DFT results

compound	space group	theory	binding energy per atom relative to free atoms [eV per atom]
MnGeAs$_2$	I$\bar{4}$2d	r2SCAN+rVV10	3.59